Calculated properties

Compound & Space group & System & Functional & Remark & Result \\
\hline
Hg4Se3S & P-1 & - & HSE12 & - & strong-absorption onset (α = 10 μm⁻¹) 3.386 eV; real part of the complex refractive index at 589 nm 2.914; k at 589 nm 0.000; real part of the complex refractive index at 193 nm 1.696; k at 193 nm 2.502 \\
monoclinic Cd$_6$S$_2$Se$_3$Te & Cm & +0.8% (001) biaxial strain & PBE0-1/3 & - & calculated band gap 2.46 eV \\
tetragonal Fe$_6$Ni$_7$Pt & P4/mmm & at 1.5 GPa & GGA-PBEsol & - & DOS within ~0.4 eV of E$_F$ 0.928 states/eV per atom; spin polarization near the Fermi level -31.93 %; largest local magnetic moment (spin contribution) 2.598 μ_B \\
orthorhombic BBrH$_5$N & Cmc2$_1$ & - & HSE06+D3 & - & calculated E$_g$^dir 6.682 eV; hole effective mass (harmonic mean over directions) 1.467 m_e; median ħω of optical transitions 11.06 eV \\
C10H6Br2AgI4N2 & P-1 & at 3 GPa & DFT-LDA & doubtful: the average over energy may be far from the value at the Fermi level itself, and can even change the other way & DOS within ~0.4 eV of E$_F$ 0.120 states/eV per atom \\
Ti4PtS10 & C2/m & - & evGW@r²SCAN & - & calculated band gap 1.22 eV \\
orthorhombic C$_3$Ti$_3$Zr & Cmcm & - & SOGGA & - & volume 11.9 A^3/atom \\
monoclinic C$_{22}$H$_{18}$B$_2$ & P2$_1$/c & at 2 GPa & r²SCAN+D3(BJ) & - & electron effective mass m* 1.58 m_e \\
monoclinic AlHO$_5$S & C2/c & - & r²SCAN & - & formation energy from the elements -2.05 eV atom⁻¹ \\
monoclinic FeHOSe & Pm & - & PET-OMat-S (machine-learned potential) & doubtful: it relaxed to a cell whose proportions differ from the given one's by over 8% & lowest zone-center optical phonon frequency (negative if imaginary) 53.23 1/cm \\
monoclinic ReHf2S3Se3 & Cm & - & rVV10 & - & volume 22.3 A^3/atom \\
CaPt2Au4 & I4/mmm & -2.4% uniaxial strain along [110] & GGA-PBEsol & - & DOS within ~0.2 eV of E$_F$ 0.391 states/eV per atom; strain energy 6.138 meV per atom; uniaxial stress (+ tensile, − compressive) -4.667 GPa \\